Computed values

monoclinic Na2Zn3Se4O12 (C2/c), on the r2SCAN structure by evGW0 → calculated least direct gap 6.79 eV
monoclinic SrMgF4 (strontium magnesium fluoride) (P2_1) by PBE0 → calculated least direct gap 9.81 eV